Calculated properties

* CdLi$_3$ (No. 225): vdW-DF2 density of states N(E) averaged over approximately E$_F$ ± 0.2 eV 0.461 states/eV per atom, mean Fermi speed 7.644 10⁵ m/s, G$_{Hill}$ 7.58 GPa, E$_{VRH}$ 20.70 GPa, second-order elastic constant C$_{11}$ 26.40 GPa, second-order elastic constant C$_{12}$ 25.37 GPa
* AlRuAuNi (No. 47), under 9 GPa pressure: LDA density of states N(E) averaged over approximately E$_F$ ± 0.2 eV 0.818 states/eV per atom, mean Fermi speed 2.615 10⁵ m/s
* LaPt5 (P6/mmm), +1.6% uniaxial strain along [1-100], other dimensions held: GGA-PBEsol (remark: doubtful) density of states N(E) averaged over approximately E$_F$ ± 0.2 eV 0.739 states/eV per atom
* PdAu$_3$ (No. 59): LAK density of states N(E) averaged over approximately E$_F$ ± 0.2 eV 0.267 states/eV per atom